First-principles data

[r²SCAN+U] Rb2KUO4 [C2/m]: size of the K NMR quadrupolar coupling CQ = 7.73 MHz, highest zero-field quadrupole resonance frequency of the K nuclei = 4.01 MHz
[r2SCAN] LiAsSe2 [Cc]: E_form = -0.64 eV per atom